First-principles data

Calculations on Sc2MnCuC in P4/mmm with r²SCAN yield an interband ε_2 at 3 eV of 12 and an interband ε_2 at 5 eV of 6.5. With r²SCAN, we obtain for NbVW6 in Cmmm an interband ε_2 at 0.5 eV of 34, an interband ε_2 at 0.75 eV of 32, an interband ε_2 at 1 eV of 34, an interband ε_2 at 1.25 eV of 34, an interband ε_2 at 1.5 eV of 31 and an interband ε_2 at 2 eV of 24. Calculations on Ti4C2AsS in P-6m2 with r²SCAN yield an interband ε_2 at 3 eV of 12 and an interband ε_2 at 5 eV of 12. With r²SCAN, we obtain for Pd5CuAg4 in P4/mmm an interband ε_2 at 0.5 eV of 11, an interband ε_2 at 0.75 eV of 14, an interband ε_2 at 1 eV of 19, an interband ε_2 at 1.25 eV of 18, an interband ε_2 at 1.5 eV of 17 and an interband ε_2 at 2 eV of 14. With r²SCAN, we obtain for YZr5 in Cm an interband ε_2 at 0.5 eV of 68, an interband ε_2 at 0.75 eV of 62, an interband ε_2 at 1 eV of 43, an interband ε_2 at 1.25 eV of 35, an interband ε_2 at 1.5 eV of 32 and an interband ε_2 at 2 eV of 28. With r²SCAN, we obtain for MgPdAu2 in I-4m2 an interband ε_2 at 0.5 eV of 11, an interband ε_2 at 0.75 eV of 15, an interband ε_2 at 1 eV of 24, an interband ε_2 at 1.25 eV of 31, an interband ε_2 at 1.5 eV of 18 and an interband ε_2 at 2 eV of 13. With r²SCAN, we obtain for AuSnNb2S4 in P-3m1 an interband ε_2 at 0.5 eV of 6.3, an interband ε_2 at 0.75 eV of 3.8, an interband ε_2 at 1 eV of 5.7, an interband ε_2 at 1.25 eV of 10, an interband ε_2 at 1.5 eV of 9.7 and an interband ε_2 at 2 eV of 13. Calculations on Ir11Zn6B6 in Pmmm with r²SCAN yield an interband ε_2 at 0.5 eV of 46, an interband ε_2 at 0.75 eV of 30, an interband ε_2 at 1 eV of 28, an interband ε_2 at 1.25 eV of 24, an interband ε_2 at 1.5 eV of 21 and an interband ε_2 at 2 eV of 19. Calculations on MoFeNiPt in I-4m2 with r²SCAN yield an interband ε_2 at 0.5 eV of 88, an interband ε_2 at 0.75 eV of 55, an interband ε_2 at 1 eV of 45, an interband ε_2 at 1.25 eV of 42, an interband ε_2 at 1.5 eV of 39 and an interband ε_2 at 2 eV of 32. With r²SCAN, we obtain for IrPtCu2 in R-3m an interband ε_2 at 0.5 eV of 78, an interband ε_2 at 0.75 eV of 56, an interband ε_2 at 1 eV of 43, an interband ε_2 at 1.25 eV of 32, an interband ε_2 at 1.5 eV of 28 and an interband ε_2 at 2 eV of 19. With r²SCAN, we obtain for LiPtCd2 in Fm-3m an interband ε_2 at 0.5 eV of 37, an interband ε_2 at 0.75 eV of 29, an interband ε_2 at 1 eV of 21, an interband ε_2 at 1.25 eV of 21, an interband ε_2 at 1.5 eV of 11 and an interband ε_2 at 2 eV of 4.7. With r²SCAN, we obtain for Ca2Rh5AlSi2 in P4/mbm an interband ε_2 at 0.5 eV of 44, an interband ε_2 at 0.75 eV of 43, an interband ε_2 at 1 eV of 30, an interband ε_2 at 1.25 eV of 22, an interband ε_2 at 1.5 eV of 20 and an interband ε_2 at 2 eV of 19. Calculations on Ca3Ag2AuIn3 in P-62m with r²SCAN yield an interband ε_2 at 3 eV of 7.7 and an interband ε_2 at 5 eV of 3.7. Calculations on Fe6CoRh in P4/mmm with r²SCAN yield an interband ε_2 at 0.5 eV of 69, an interband ε_2 at 0.75 eV of 44, an interband ε_2 at 1 eV of 31, an interband ε_2 at 1.25 eV of 28, an interband ε_2 at 1.5 eV of 26 and an interband ε_2 at 2 eV of 23. With r²SCAN, we obtain for ordered SrGe1.5Si0.5 in Fmmm an interband ε_2 at 0.5 eV of 58, an interband ε_2 at 0.75 eV of 49, an interband ε_2 at 1 eV of 29, an interband ε_2 at 1.25 eV of 23, an interband ε_2 at 1.5 eV of 17 and an interband ε_2 at 2 eV of 11. Calculations on MgHf2P3 in P-3m1 with r²SCAN yield an interband ε_2 at 3 eV of 11 and an interband ε_2 at 5 eV of 12.